| Crystal | Space group | Case | Method | Remark | Result |
|---|---|---|---|---|---|
| dissociative electron ionisation of an isolated OsOF molecule into OsO⁺, atomic fluorine and 2 outgoing electrons | - | - | ωB97M-V//ωB97X-D3(BJ) | not checked against measurements; a ground state's spin is unsure | Eth (thermochemical, 0 K) 14.47 eV |
| polar Pca2₁ phase of ZrO2 with 12.5 cat.% Ga and compensating vacancies on 3.12% of O sites | - | zero stress, single Zr28Ga4O62 SQS, lowest-energy unconstrained switching path found, 32 f.u. reversed | r2SCAN+rVV10 | not checked against measurements; the polar phase is strongly distorted; the saddle is unconfirmed; may be too low | polarization switching barrier 61.4 meV per formula unit |
| gas-phase reaction B(OtBu)3 + HF → BF(OtBu)2 + tBuOH | - | - | PBE0-D3(BJ) | not checked against measurements | 298 K reaction enthalpy -20.0 kJ mol⁻¹; entropy of reaction at 298 K and 1 bar 56 J/(mol K) |
| clean cobalt (0001) surface | - | reaction Ru(EtCp)2 → Ru(EtCp)* + EtCp* (Ru(EtCp)2 = bis(ethylcyclopentadienyl)ruthenium) at a full inhibitor layer of aniline (bound by aniline → C6H6N* + ½ H2; 2.0 per nm²), in-plane cell area 1.47 nm² | optB88-vdW//r2SCAN+rVV10 | not checked against measurements; the inhibitors move aside, over an unknown barrier | reaction energy to the adsorbed products, relative to the separated reactants -0.44 eV |
| splitting of surface-bound NO into adsorbed nitrogen and oxygen atoms on Mo(110) | - | - | rev-vdW-DF2 | this method missed its lab check; no saddle was found on the path | barrier along the proposed path, relative to the adsorbed reactant 0.00 eV |
| Si_C defect near the polar-face SiO2/4H-SiC interface | - | z = 5.8 Å on the 4H-SiC side of interface 2 (C-face (000-1) 4H-SiC against SiO2), bonded to 4 Si atoms | HSE | one site in one model | M_tot (spin) for charge state 0 0.00 μ_B; shortest bond distance from the Si atom, to a neighboring Si, charge state 0 2.147 Å; intrinsic atomic orbital (IAO) partial charge of Si in charge state 0 -0.25 e |
| clean ruthenium (0001) surface | - | reaction Ru(chd)(CO)3 → Ru(chd)(CO)2* + CO* (Ru(chd)(CO)3 = tricarbonyl(1,3-cyclohexadiene)ruthenium) at a full inhibitor layer of butanethiol (bound by BuSH → C4H9S* + ½ H2; 5.7 per nm²), in-plane cell area 1.57 nm² | r2SCAN+rVV10 | not checked against measurements; from a constrained structure, not a true saddle; the inhibitors move aside, over an unknown barrier; the top may be a constrained point on the way into the layer | TS energy relative to separated reactants 2.88 eV; TS energy on the inhibited surface relative to that on the uninhibited surface, each at its best site 6.95 eV |
| lone calcium adatom on suspended monolayer graphene with a carbon monovacancy | - | adatom at its adsorption site, supercell with 71 sheet atoms | r2SCAN+rVV10 | - | work function on the side with the atom 2.95 eV |
| α-quartz SiO2(0001) surface with 9.7 geminal OH groups per nm² | - | etch step (*O)SiF3 + H2S(g) → *OH + SiF3(SH)(g) (H2S breaking the last Si-O back bond; once the site has reacted with 1 HF), A_cell = 1.44 nm² | RPBE//r2SCAN+rVV10 | r2SCAN+rVV10 missed its lab check on barriers | activation energy from the adsorbed state 2.22 eV; barrier height relative to the separated reactants 2.18 eV; backward barrier from the surface-bound products 1.90 eV |
| a bilayer of α-In2Se3-type Ga2Se3 (fourfold side up) on α-In2Se3-type Ga2Se3 (fourfold side down) sliding from AbBcA BaCcB to AbBcA CbAaC stacking | - | sites lettered from the bottom, anions in capitals | DFT-LDA | not checked against measurements; a change to the β form may be easier than sliding | interlayer sliding barrier 18.79 meV per unit cell; area-normalised energy barrier to interlayer sliding 1.555 meV/Å² |
| bixbyite In2O3 | #206 | Cu_i center, +1 charge state, excluding phonon scattering by free carriers | PBEsol (partly with r2SCAN force constants) + T-matrix and Boltzmann transport | the same calculation in r2SCAN missed its lab check on dopants that give free carriers; the defect's scattering is probably a little low; rough, as it's largely extrapolated to long waves; rough, as an atom is too loosely held to be harmonic | κL at 300 K with 1 × 10²¹ defects/cm³ 2.88 W/mK |
| Si(001) surface with a 2×1 surface unit cell and H termination | - | reaction H* + H* → H2(g) (recombinative desorption) with one atom from each of two neighbouring top atoms that aren't dimerised (SiH-H and SiH-H), in-plane supercell area 2.36 nm² | RPBE//r2SCAN+rVV10 | r2SCAN+rVV10 missed its lab check on barriers; a lower path may exist | E_act 2.55 eV; backward barrier from the adsorbed products 2.61 eV |